Computed values

PBE run on V2O5 (I4/mmm), on the lattice of Ta2O5 finished: density of states within about 0.2 eV of the Fermi energy = 0.387 states/eV per atom
LDA run on Cr2As (P4/nmm), +1% biaxial strain in the (001) plane finished: density of states within about 0.4 eV of the Fermi energy = 1.056 states/eV per atom, largest local magnetic moment (spin contribution) = 1.026 μ_B, strain energy = 3.003 meV/atom, average in-plane stress (tensile positive) = 3.486 GPa; vs observed: unstrained Cr2As (Cu2Sb type, P4/nmm): ordered moment = 1.34 μB (for Cr, M(II) site)
LDA run on SrPbTi2O6 (P4/mmm), (001) plane strained biaxially by -1% (remark: doubtful) finished: CBM effective mass = 0.59 mₑ
MACE-MPA-0 (machine-learned potential) run on Ga3Te4 (Fd-3m) finished: heat of formation = -0.2 eV atom⁻¹